First-principles data

We ran r2SCAN+rVV10 on the etch step (*Si)2(*SiCl)SiCl → the surface without it + SiCl2(g) (SiCl2 leaving, with its neighbour's Cl; biaxially strained by -2%) on Si(100)-(2×1), with one Cl on each dimer atom (1.14 nm² cell) (remark: this method missed its lab check on barriers; for the first to leave a perfect terrace; the product is barely a minimum) and found that its backward barrier from the surface-bound products is 0.03 eV. We ran RPBE//r2SCAN+rVV10 on the reaction O-Hf(C5H5)(NMe2)2* + NH3 → O-Hf(C5H5)(NH2)(NMe2)* + HNMe2 (co-reactant's ligand exchange; following O-H* + HfCp(NMe2)3 → O-Hf(C5H5)(NMe2)2* + HNMe2; the grafted Hf is bonded to one O of the surface) on α-cristobalite SiO2(101) with single silanols (one OH per surface Si) at 4.9 per nm² (1.63 nm² cell) (remark: r2SCAN+rVV10 missed its lab check on barriers; a higher saddle may lie on the way; a lower path may exist; other bonds change too) and found that its backward barrier from the adsorbed products is 0.84 eV.